CdZnSn₂O₆ (R3), point defect Cr(Sn) (site 1 of 2), on 1 of 8 sublattice sites; PBEsol; M_tot per cell: 1.999 μ_B; maximum site-projected spin moment: 1.927 μ_B
Li₄SSe (R3̄m), point defect As(S), 14.3% As-doped; PBE+D3; M_tot per cell: 1 μ_B; maximum site-projected spin moment: 0.746 μ_B
LiGe₂N₃ (Cmc2₁), point defect In(Ge), on 1 of 12 sublattice sites; PBEsol; M_tot per cell: 1 μ_B; maximum site-projected spin moment: 0.292 μ_B
Sn₃PtS₇Se (R3m), point defect As(Se), on 1 of 4 sublattice sites; r2SCAN+rVV10; M_tot per cell: 1 μ_B; maximum site-projected spin moment: 0.328 μ_B